1. amorphous InGaZnO4 quenched at 3 K/ps, Ga atom (bonded to 4 O; 3.44 Å from the defect) at an O vacancy (charge 0; the missing O was bonded to 2 In and 1 Ga; nearest metals Ga at 1.5 Å, In at 1.8 Å, In at 2.4 Å, Zn at 3.2 Å and Zn at 3.2 Å): LAK on r2SCAN geometries (remark: such values missed their lab check; a learned potential made the glass; the sign means little, as η is near 1) quadrupole interaction constant C_Q of the ⁷¹Ga nucleus 15.3 MHz